With rev-vdW-DF2, we obtain for the (001) B27 TiSi surface (7.4 Å film) a computed energy band gap of 0.0 eV. Experiment gives bulk TiSi (Pnma) a band gap of 0 eV (metallic, no gap).